We ran r2SCAN on PdY$_6$Se$_2$S$_3$ (space group C2/m) and found that its E$_{form}$ is -1.94 eV atom⁻¹.

When CrLi$_6$Br$_8$ (space group I4/mmm) is calculated with r2SCAN+U, the E$_{form}$ is -1.58 eV atom⁻¹.

When ScPbLiO$_4$ (space group Imma) is calculated with r2SCAN, the E$_{form}$ is -2.21 eV atom⁻¹.

When GaScO$_3$ (space group Pnma) is calculated with r2SCAN, the E$_{form}$ is -2.92 eV atom⁻¹.

When Hf2P (space group Pnnm) is calculated with r2SCAN, the E$_{form}$ is -1.10 eV atom⁻¹.

When LTT NiPr$_2$O$_4$ is calculated with r2SCAN+U, the E$_{form}$ is -2.94 eV atom⁻¹.

When UPa$_3$Ce$_4$N$_8$ (space group R$\bar{3}$m) is calculated with r2SCAN, the E$_{form}$ is -1.75 eV atom⁻¹.

We ran r2SCAN+rVV10 on UHTe$_2$ (space group R3m) and found that its E$_{form}$ is -0.69 eV atom⁻¹.

When Au$_2$Cs$_4$Cl (space group Fdd2) is calculated with r2SCAN, the E$_{form}$ is -0.80 eV atom⁻¹.

We ran r2SCAN on Ag$_2$MgCaSb$_2$ (space group Pm) and found that its E$_{form}$ is -0.50 eV atom⁻¹.

We ran r2SCAN on CrZrMg (space group P4/nmm) and found that its E$_{form}$ is 0.06 eV atom⁻¹.

We ran r2SCAN on InZnAg$_2$Ca (space group Imm2) and found that its E$_{form}$ is -0.24 eV atom⁻¹.